| compound | symmetry | method | remark | result | measured |
|---|---|---|---|---|---|
| wurtzite ZnO | - | PBE0@PBE | - | theoretical band gap 3.19 eV | band gap = 3.2 eV (300 K) |
| Nb1 O8 Sc2 Ta1 | C2 | SevenNet-l3i5 (machine-learned potential) | without LO-TO splitting | top zone-centre optical mode 784 cm^-1 | - |